First-principles data

HSE06 on r2SCAN geometries predicts that an O atom (bonded to 2 In and 1 Ga at 1.86 to 2.10 Å) (the lower in coupling of 2 such) in low-density a-InGaZnO4 model with ρ = 5.53 g·cm⁻³ (melt-quench model no. 7, without defects) (remark: such values missed their lab check; a learned potential made the glass) has a ¹⁷O QCC (C_Q) of 5.00 MHz.